Simulation summary

Within HSE06 hybrid DFT, the (110) surface of tetragonal HfMoO$_{4}$ (I4$_{1}$/amd) (5.3 Å film) (remark: doubtful: two programs disagree under PBEsol) is found to have a calculated E$_{gap}$ of 2.6 eV.
A neutral W vacancy in SrW4O12 (Im-3m) (34-atom cell, from the pure elements) was studied in DFT-LDA (remark: doubtful: it includes the strain energy of another functional's geometry), where its formation energy equals 13.8 eV.
tetragonal Pd$_{8}$SeS (P$\bar{4}$) was studied in DFT (PBEsol), where its calculated E$_{gap}$ equals 0.0 eV.
Within HSE06 hybrid DFT, a (10-10) film of Ca3IrAl3Si2 (about 12 Å thick (on the ordered crystal's own axes)) is found to have a calculated E$_{gap}$ of 0.0 eV.
Within HSE06 hybrid DFT, a neutral Ta vacancy (next to 3 C and 3 N) in TaNbCN (P3m1) (48-atom cell, from the pure elements) (remark: doubtful: it includes the strain energy of another functional's geometry) is found to have a formation energy of 3.9 eV.
The point defect $\mathrm{Sn_{Al}}$ in G-phase MnAl$_{12}$ (1 in 24) was studied in DFT (PBEsol), where its energy of substitution equals 0.6 eV.
trigonal Al$_{4}$AsSb$_{3}$ (P3m1) was studied in PBEsol+D3(BJ) (remark: doubtful: the gap is so narrow that the bands may be inverted), where its conduction-band effective mass equals 0.11 m_e.
tetragonal CaPt$_{2}$ZnSi (P4/nmm) was studied in HSE06 hybrid DFT, where its DOS within ~0.4 eV of E$_{F}$ equals 0.381 states/eV per atom.
Within DFT-LDA, RuCo3Si8 (Fmmm) is found to have a DOS within ~0.4 eV of E$_{F}$ of 0.443 states/eV per atom.
Within DFT (PBEsol), monoclinic La$_{2}$PSe (C2/c) is found to have a ΔH$_{f}$ of -1.9 eV atom⁻¹.
Ca5In (P4/mmm) was studied in OFR2, where its DOS within ~0.4 eV of E$_{F}$ equals 0.929 states/eV per atom.
The neutral point defect $\mathrm{Va_{Si}}$ (site 1 of 2) in JBW zeolite SiO$_{2}$ (36-atom cell) was studied in HSE06 hybrid DFT, where its mean outward NN displacement Δr around the defect equals -0.045 Å and its maximum host-atom displacement equals 0.106 Å.